{"formula": "IrSmSi3", "sg": "I4mm", "case": "hole carriers", "xc": "r2SCAN+SOC", "remark": "The undoped crystal's own electrons and holes change the coefficient by 10 μV/K or more up to 10²¹ per cm³ at 300 K, up to 10²¹ at 600 K and up to 10²¹ at 900 K, and the second set's often at heavier doping and lower temperature too. Those values hang on the overlap, and on giving electrons and holes the same relaxation time. In the DFT code and without spin-orbit coupling, HSE06 gives these bands no gap", "highest power factor over relaxation time (300 K) [×10¹⁰ W/(m K² s)]": 0.54, "highest power factor over relaxation time (600 K) [×10¹⁰ W/(m K² s)]": 1.1, "highest power factor over relaxation time (900 K) [×10¹⁰ W/(m K² s)]": 1.6}